Simulation summary

When Pt_Al in aluminum nitride AlN (charge +2, spin 1/2, about Cs symmetry, nucleus: Al with 4 N at 1.86 to 1.95 Å, 3.23 Å from the atom with the most spin, mean of 2 alike) is calculated with hybrid DFT (HSE06), the ²⁷Al quadrupolar coupling constant is 7.08 MHz, the asymmetry parameter η is 0.31, the spin density integrated over the atom's Voronoi cell is 0.007 electrons, the site-projected net spin of s character (PAW sphere) is 0.002 electrons, the p contribution to the site's PAW-sphere spin magnetisation is 0.003 electrons and the atomic d spin population ρd (PAW sphere) is 0.002 electrons.

When the O_2Ge≡Si• center near the SiO2/Ge(001) interface (1.1 Å into the amorphous SiO2 from interface 2, total charge 0, reaction: Si• + NH3 → Si-NH2 + H) is calculated with r2SCAN+rVV10 (remark: one path at one site in one model; the bonds that change differ from those named; the released atom ends up bonded, not free; the products have a lower arrangement; not checked against measurements), the reverse activation energy is 0.30 eV.

When As_O in tungsten oxide WO3 (P21/c) (on the 4e site with 2 W neighbours at a mean 1.91 Å) is calculated with DFT (r2SCAN), the shortest As–O bond length, q = +7 is 1.80 Å and the displacement of As from the lattice site in charge state +7 is 2.11 Å.

We ran PBEsol on r2SCAN+rVV10 geometries on a vacuum-separated Hf0.5Zr0.5O2 (101) slab containing 6 cation planes and constructed from the tetragonal structure (space group P42/nmc) (indexed on a 3.6 × 3.6 × 5.2 Å cell, Hf and Zr in alternate planes, bare, doped with 1 La for Hf and 1 F for O per 45 Å² cell, dopants in the outermost cation layer) (remark: the same calculation in r2SCAN+rVV10 missed its lab check; the doped film is only metastable; the doped film is only metastable with the dopants in the middle) and found that its dopant segregation energy (mid-film reference, negative when segregation is favored) is -2.003 eV per La.

We ran r2SCAN+rVV10 on the polar Pca2₁ phase of Hf0.25Zr0.75O2 with 3.12 cat.% Sr and compensating vacancies on 1.56% of O sites (stress-free, one quasi-random Zr24Hf7SrO63 cell, lowest unconstrained path found for polarization reversal in 32 formula units) (remark: not checked against measurements) and found that its polarization switching barrier is 34.8 meV per formula unit.

We ran HSE06 ΔSCF on r2SCAN geometries on an O atom (neighbours Ga at 1.86 Å (which has 4 O), Ga at 1.96 Å (4 O), Zn at 2.06 Å (5 O), Ga at 2.13 Å (6 O); 2.61 Å from the defect) at an O vacancy holding one H (charge +1; as H on metal; the missing O was bonded to 3 Ga; nearest metals Ga at 1.8 Å, Ga at 2.1 Å, Ga at 2.9 Å, Ga at 3.1 Å and Ga at 3.7 Å) in a-GaZnO (Ga:Zn = 5:1) (remark: not checked against measurements; a learned potential made the glass; includes a lasting rearrangement of the glass; without the cell's charged background, about 0.2 eV higher per unit of positive charge) and found that its O 1s core-level binding energy shift relative to the O average in the defect-free film is 0.46 eV.

We ran optB86b-vdW on r2SCAN geometries on Ag on Si's site in Mo3Si (Pm-3n) (remark: not checked against measurements) and found that its Ag impurity formation energy, referenced to bulk Ag and bulk Si is 2.55 eV.

We ran RPBE on rescaled rev-vdW-DF2 geometries on the F adatom on the Al-terminated NiAl(100) surface (1.5 F atoms/nm², most stable site) (remark: the same calculation in rev-vdW-DF2 missed its lab check on pure metals; the clean slab may be magnetic) and found that its adsorption energy of F referenced to gaseous HF minus ½ H2, negative if exothermic is -2.04 eV.

We ran HSE06-D3(BJ)//r2SCAN+rVV10 on the reaction Al* + 3 F* + PEt3(g) → Al vacancy + AlF3(PEt3)(g) at a top Al atom (originally bonded to 3 F and 3 O) on α-Al2O3(0001) slab with a fluorinated surface holding 10.2 F per nm² (in a rebuilt form of the surface, 1.37 nm² cell) (remark: not checked against measurements; the surface has many rebuilt forms, and lower ones may exist) and found that its ΔE_overall per atom removed is 2.78 eV.

When the gas-phase protolysis RuCp2 + HBr → RuCpBr + CpH is calculated with ωB97M-V//ωB97X-D3(BJ), the Eckart tunneling correction factor for the highest transition state at 100 °C is 1, the Eckart tunneling correction factor for the highest transition state at 200 °C is 1, the Eckart tunneling correction factor for the highest transition state at 300 °C is 1 and the Eckart tunneling correction factor for the highest transition state at 400 °C is 1.

We ran hybrid DFT (HSE06) on Al on La's site next to interstitial H in hexagonal La2O3 (P-3m1) (charge 0, spin 1/2, about C1 symmetry, nucleus: Al with 4 O at 1.79 to 1.80 Å, part of the defect, 4.08 Å from the atom with the most spin) (remark: this charge is never the stable one; the cell is far too small for this state; the isotropic part lacks core polarization) and found that its isotropic component of the aluminum-27 hyperfine interaction is 12.3 MHz and its ²⁷Al dipolar hyperfine coupling b (A∥ = a_iso + 2b) is 0.27 MHz.

When Be_Ga–Zn_Ga in gallium nitride GaN (net spin 1 μB at charge +1 and 0 μB at charge 0) is calculated with r2SCAN + one-dimensional multiphonon theory with HSE06 coupling (remark: one charge is never the lowest (negative U); from an extrapolated curve; such values missed their lab check badly, and real capture can be far faster), the σp(T = 300 K) for direct multiphonon capture of a hole at a defect of charge 0 is 2e-18 cm².

We ran r2SCAN with half a core hole on an O atom (of a hydroxyl; neighbours In at 2.17 Å (which has 6 O), In at 2.21 Å (5 O), In at 2.38 Å (6 O); H at 0.971 Å; 0.97 Å from the defect) at interstitial H (charge +1; as a hydroxyl; nearest metals In at 2.7 Å, In at 2.7 Å, In at 2.7 Å, In at 3.2 Å and In at 3.8 Å) in amorphous In2O3 (1 eV broadening, energy scale calibrated to ZnO's measured peak) (remark: not checked against measurements; a learned potential made the glass; the structure isn't a minimum in HSE06) and found that its O K-edge XANES peak height (absolute cross section, peak 1 of 3) is 1.15 Mb, its maximum cross-section σ_max of O K-edge absorption peak 2 of 3 is 1.16 Mb and its O K-edge XANES peak cross-section (peak 3 of 3) is 0.65 Mb.

When V_O + H near the interface of m-HfO2(001) on amorphous SiO2 (5.9 Å into the monoclinic HfO2 from interface 1) is calculated with hybrid DFT (HSE06) (remark: one site in one model; a metastable level; this method missed its lab check), the thermodynamic transition level ε(+1/0) referenced to the valence band maximum of monoclinic HfO2 is 5.25 eV.

When the reaction Nb-O + H2 → Nb-H + H-O of one molecule with one Nb-O bond in a-Nb2O5 (at the bond with the lowest transition state found) is calculated with r2SCAN+rVV10 (remark: barely checked against measurements; a learned potential made the glass; probably about 0.2 eV too low, to judge by coupled cluster on molecules; the search is unsure in glasses with a metal; reducing the cations instead may be far more favourable; the attacked bond doesn't fully break), the activation energy relative to the molecule's lowest-energy state next to the bond is 0.67 eV.

We ran DFT (r2SCAN) on interstitial H in amorphous In-Ge-O with an In/Ge atomic ratio of 5/1 (mean over O sites bonded to 3 In + 1 Ge) (remark: a learned potential made the glass; not checked against measurements) and found that its relative energy with respect to the average oxygen site, charge +1 is 0.28 eV.

When interstitial H in a non-crystalline In-Ga-Zn mixed oxide (In:Ga:Zn = 1:1:2 by moles of metal) (162-atom sample no. 8) is calculated with r2SCAN + transition-state theory (remark: a learned potential made the glass; the activation energy is too high, to judge by measurements), the log10 defect diffusivity (cm²/s), 100 °C, EF at conduction band minimum, trapping at q = -1 is -15.7, the log10 defect diffusivity (cm²/s), 200 °C, EF at conduction band minimum, trapping at q = -1 is -12.7 and the log10 defect diffusivity (cm²/s), 300 °C, EF at conduction band minimum, trapping at q = -1 is -10.8.

We ran r2SCAN ΔSCF on an O atom (neighbours In at 2.08 Å (which has 5 O), In at 2.21 Å (5 O), Zn at 2.22 Å (6 O), In at 2.40 Å (5 O)) in amorphous 5:1:6 indium-gallium-zinc oxide (defect-free, quenched sample 7) (remark: not checked against measurements; a learned potential made the glass) and found that its O 1s core-level binding energy shift relative to the O average in the defect-free film is -0.18 eV.

We ran DFT (r2SCAN) on P_Si–Vac_Si in alpha-quartz SiO2 (net spin 1 μB at charge 0 and 0 μB at charge -1, in a metastable form at charge 0) (remark: one vibration describes it poorly; such barriers missed their lab check, and real ones can be far lower) and found that its Marcus-theory energy barrier to electron capture, initial charge 0 is 1.97 eV.

We ran RPBE on rescaled r2SCAN geometries on Cl trapped at a vacancy of C in TiC (Fm-3m) (Cl next to 6 Ti and 12 C, including the vacancy's formation, Cl taken from Cl2 gas, removed C referred to the pure element) (remark: not checked against measurements) and found that its solution energy without ZPE correction is 0.91 eV and its heat of solution with the ZPE correction calculated in r2SCAN is 0.96 eV.

When a surface O atom (bonded to Zn, and to Si of the adsorbate; accepting an H bond from O; 0.1 Å below the adsorbate-free surface's top heavy atom) beside the adsorbed product of the step O-H* + SiH(NMe2)3 → O-SiH(NMe2)2* + HNMe2 on hydroxylated wurtzite ZnO(10-10) with 3.0 on-top OH, 3.0 μ-OH and 3.0 H2O per square nanometre (coverage 0.75 per nm²) is calculated with PBEsol ΔSCF on r2SCAN+rVV10 geometries (remark: its lab check passed, but had no case like this; the product may have lower forms), the O 1s BE (vs. E_vac of the adsorbate-free surface, one-point calibration to experiment) is 535.19 eV and the O 1s binding energy shift relative to the substrate peak is 0.14 eV.

We ran CCSD(T) with measured sublimation enthalpies and rev-vdW-DF2's formation energy of the solid on the reaction WOF4(g) + 5 SiH3Cl(g) → WSi2(s) + 2 SiF2(g) + SiO(g) + 5 H2(g) + 5 HCl(g) and found that its enthalpy of reaction at 298 K is 2.76 eV.

When Si_Hf–Vac_O in hafnium zirconium oxide HfZrO4 (Pc) (polar orthorhombic phase, Hf and Zr in alternate (001) planes, charge +1, spin 1/2, on the O site with 2 Hf and 2 Zr at a mean 2.19 Å, about C1 symmetry, nucleus: Zr with 6 O at 2.06 to 2.27 Å, 3.4 Å from the atom with the most spin) is calculated with hybrid DFT (HSE06) (remark: hardly checked against measurements for such a metal; this charge is never the stable one; the orbital term is left out, and may be large; the isotropic part lacks core polarization), the ⁹¹Zr anisotropic hyperfine coupling constant b (A∥ = a + 2b) is -8.69 MHz.

We ran DFT (r2SCAN) on Si-terminated CoSi2(111)/Si-terminated 3C-SiC(111) coincidence interface with Ru on the Co site (most stable site, one solute atom per 1.10 nm², matched at 9:13 surface cells, rotated by 13.9°, SiC strained by 1.5% and 1.5%) (remark: an idealized interface, with no sites tried inside the SiC) and found that its d_min(Ru-Si) at the Ru solute is 2.32 Å, its Bader charge of solute Ru is -1.37 e, its magnetic moment of the Ru solute (Hirshfeld) is 0.00 μB and its atomic volume of the Ru solute (Voronoi) is 13.0 Å3.